DFT results

According to ωB97M-V/SMD//B3LYP-D4, the aqueous cleavage of the Ge-H bond of GeH3-H by F⁻ with NH4⁺ (direct mechanism with no adduct intermediate, 3 additional explicit waters, preformed etchant complex at 1 mol/L) (remark: this method missed its lab check; ωB97M-V's barriers for Ge and SiGe are far above those from measured etch rates) has a Gibbs free energy barrier at 25 °C (largest rise from the reactants or any preceding minimum) of 148.7 kJ/mol and a per-bond log10 TST rate (rate in s⁻¹) for 1 M preassociated etchant at T = 25 °C of -13.3.
At the ωB97M-V/SMD//B3LYP-D4 level, the oxidation of Si(OH)-H at its Si-H bond, on an edge of an H-capped ten-atom cage cluster of silicon mimicking the (100) face, by H₂O₂ with HF in aqueous solution (single-step oxidation, alternative to the lowest path found, 3 added explicit waters, 1 M preassembled etchant) (remark: this method missed its lab check; probably too high, as this functional overestimates saddles with a long O-O bond) shows a Gibbs free energy barrier at 25 °C (largest rise from the reactants or any preceding minimum) of 139.3 kJ/mol.
At the ωB97M-V/SMD//B3LYP-D4 level, HF₂⁻ attack on a Si(OH)₃-OSi(OH)₂F cluster representing SiO₂ with Si–O bond rupture in aqueous medium (1 M etchant, 3 more waters treated explicitly, associative channel, distinct from the lowest-lying path found) (remark: this method missed its lab check) shows a Gibbs free energy barrier at 25 °C (largest rise from the reactants or any preceding minimum) of 46.2 kJ/mol.
At the LC-ωPBE-D3(BJ)/SMD//B3LYP-D4 level, Si–H oxidation in SiH(SiH₃)₂–H (Si cluster model) by H₂O₂(aq) (stepwise oxidation mechanism, 6 additional explicit waters, etchant concentration 1 mol/L) (remark: this method missed its lab check) shows a Gibbs free energy barrier at 25 °C (largest rise from the reactants or any preceding minimum) of 168.7 kJ/mol and a log10 k (Eyring, per bond, k in s⁻¹, 25 °C, 1 M etchant) of -16.8.